C8PbSi7 in P-4m2, no. 115 was studied in DFT (PBEsol), where its E_f equals 0.02 eV/atom. Within r2SCAN meta-GGA, CdZn3SSe3 in Cm is found to have an E_f of -0.84 eV/atom. indium lead chromium fluoride (InPbCrF6) in P3, no. 143 was studied in rVV10, where its E_f equals -2.48 eV/atom. defect chalcopyrite cadmium aluminum sulfide in I-4, no. 82 was studied in LAK, where its E_f equals -1.24 eV/atom. intermetallic PtAuAgIn in P4_2/mmc, no. 131 was studied in WC, where its E_f equals -0.21 eV/atom. Within HSE06 hybrid DFT, ordered MgZr1.5Ti0.5O5 in Cm, no. 8 is found to have an E_f of -3.30 eV/atom. lithium barium copper oxide (LiBa2CuO4) in P4/mmm, no. 123 was studied in HSE06 hybrid DFT, where its E_f equals -1.82 eV/atom. Tl2HfCl2Br4 in C2/m was studied in r2SCAN meta-GGA, where its E_f equals -1.60 eV/atom.